At the r2SCAN+rVV10 level, tetragonal Ca4Sb2O(001) covered by tetragonal Mo5Si3(100) shows a shortest nearest-neighbor distance across the interface of 2.92 Å and a dipole-induced potential shift at the interface of 0.747 eV.
According to r2SCAN+rVV10, rhombohedral La2GeI2(0001) covered by hexagonal Zn(0001) has a shortest nearest-neighbor distance across the interface of 3.37 Å and a dipole-induced potential shift at the interface of -0.362 eV.
According to r2SCAN+rVV10, hexagonal NiAs(10-11) covered by rhombohedral PdCoO2(01-12), fit 2 has a shortest nearest-neighbor distance across the interface of 1.88 Å and a work function of PdCoO2 minus that of NiAs of 0.533 eV.
At the r2SCAN+rVV10 level, orthorhombic CaZrO3(010) covered by cubic Ag(100) shows a shortest nearest-neighbor distance across the interface of 2.34 Å and a dipole-induced potential shift at the interface of 0.781 eV.
At the r2SCAN+rVV10 level, monoclinic Y2SiO5(10-1) covered by orthorhombic LaRh(010) shows a shortest nearest-neighbor distance across the interface of 2.40 Å and a dipole-induced potential shift at the interface of -0.640 eV.
At the r2SCAN+rVV10 level, Cmcm ScGe2(010) on P63mc BeO(10-10) shows a shortest nearest-neighbor distance across the interface of 2.35 Å and a dipole-induced potential shift at the interface of -0.139 eV.
According to r2SCAN+rVV10, P63/mmc AuSn(10-11) on F-43m LiZnP(110) has a shortest nearest-neighbor distance across the interface of 2.38 Å and a dipole-induced potential shift at the interface of 0.941 eV.
At the r2SCAN+rVV10 level, Pm-3m SrTl(110) on P-4m2 InGaP2(100) [zincblende (110)] shows a shortest nearest-neighbor distance across the interface of 3.07 Å and a dipole-induced potential shift at the interface of -1.42 eV.
According to r2SCAN+rVV10, hexagonal ScAl3C3(0001) covered by monoclinic Ni3Sn4(20-1) has a shortest nearest-neighbor distance across the interface of 2.22 Å and a dipole-induced potential shift at the interface of 2.61 eV.
According to r2SCAN+rVV10, tetragonal Ba3TiS5(001) covered by orthorhombic V2B3(010) has a shortest nearest-neighbor distance across the interface of 2.41 Å and a dipole-induced potential shift at the interface of 0.492 eV.
At the r2SCAN+rVV10 level, rhombohedral MoS2(0001) covered by hexagonal NbSe2(0001) shows a shortest nearest-neighbor distance across the interface of 3.40 Å and a dipole-induced potential shift at the interface of 0.414 eV.
According to r2SCAN+rVV10, orthorhombic BaMgF4(010) covered by hexagonal Hf2S(10-10) has a shortest nearest-neighbor distance across the interface of 2.04 Å and a dipole-induced potential shift at the interface of 1.10 eV.
At the r2SCAN+rVV10 level, R-3m PtCoO2(0001) on Aea2 Si2CN4(100) shows a shortest nearest-neighbor distance across the interface of 2.01 Å and a dipole-induced potential shift at the interface of 0.0562 eV.
At the r2SCAN+rVV10 level, Pm-3m CoAl(111) on R-3m MgAl2Se4(0001) shows a shortest nearest-neighbor distance across the interface of 2.31 Å and a dipole-induced potential shift at the interface of 0.728 eV.
According to r2SCAN+rVV10, cubic LiAlSi(110) covered by cubic Ta(110) has a shortest nearest-neighbor distance across the interface of 2.59 Å and a dipole-induced potential shift at the interface of 1.01 eV.
According to r2SCAN+rVV10, trigonal CaSb2O6(10-12) covered by tetragonal TiAl3(112) has a shortest nearest-neighbor distance across the interface of 1.67 Å and a dipole-induced potential shift at the interface of -0.368 eV.